Computed values

formula; space group; system; theory; remark; result; measured
TiSi2O6; C222; neutral O vacancy (next to 2 Si), 36-atom cell, from the pure elements; GGA-PBEsol; doubtful; formation energy E_f 5.57 eV; -
CuSe; Pmmn; sheet, 2 layers; r²SCAN+rVV10; -; WF 5.13 eV; -
rock-salt indium mononitride; -; (110) surface, film thickness 9.9 Å; GGA-PBEsol; -; WF 4.42 eV; -
ordered In0.8Al0.2P0.8Sb0.2; #8; (010) surface, film thickness 8.4 Å; GGA-PBEsol; -; calculated direct band gap 1.267 eV; -
bcc elemental iron; -; (001) surface, film thickness 9.9 Å; GGA-PBE; -; surface energy 2.46 J m⁻²; Fe (Im-3m): mean surface energy 1.95 J/m² (in ultra high vacuum or helium)
K2PtH4; #139; (100) surface, film thickness 11.3 Å; HSE06@PBE; -; ionization potential 5.84 eV; -
Zr2CN; #166; neutral V_{N} defect, 28-atom host supercell; r²SCAN; -; D(E) averaged from about 0.4 eV below to about 0.4 eV above EF 0.230 states/eV per atom; -
MnP-type palladium monogermanide; -; (010) surface, film thickness 5.3 Å; GGA-PBEsol; doubtful: it includes the strain energy of another functional's geometry; surface energy 1.23 J m⁻²; -